Computed values

We ran r2SCAN+rVV10 on Zn2Cd2S3Se in P3m1, No. 156 (+1% biaxial strain in the (0001) plane) and found that its mean atomic volume is 23.1 Å^3/atom.

We ran PET-OMat-S (machine-learned potential) on CSi7 in P-43m, No. 215 and found that its mean atomic volume is 17.5 Å^3/atom.